Calculated properties

Q: What does r2SCAN + T-matrix and Boltzmann transport give for Zn in an interstitial position (Zn(i)) in Si (net charge +1, 1 unpaired e⁻, 1E20 defects/cc, free-carrier scattering omitted) (remark: this method missed its lab check on dopants that give free carriers; leaves out scattering by the defect's spin or reorientation)?
A: The 200 K lattice thermal conductivity is 112 W/m·K, the 400 K lattice thermal conductivity is 60.9 W/m·K and the 600 K lattice thermal conductivity is 43.0 W/m·K.

Q: What does transition-state theory on ωB97M-V//r2SCAN+rVV10 give for the reaction Mo(CO)6 → Mo(CO)5* + CO at a full inhibitor layer of ethanol (bound by EtOH + OH* → C2H5O* + H2O; 5.4 per nm²) on a-Al2O3 slab with 7.2 surface OH per nm² (1.11 nm² supercell, gas pressure 10 Pa) (remark: not checked against measurements; a higher saddle may lie on the way; a surface atom is drawn up, over an unknown barrier; an unconfirmed saddle; one patch of a glass that a learned potential made; the slab has a lower form; with estimated vibrations)?
A: The log10(r_net / s⁻¹) per site at 150 °C, competing reactions neglected is -27.1, the log10(r_net / s⁻¹) per site at 250 °C, competing reactions neglected is -22.0 and the log10(r_net / s⁻¹) per site at 350 °C, competing reactions neglected is -18.5.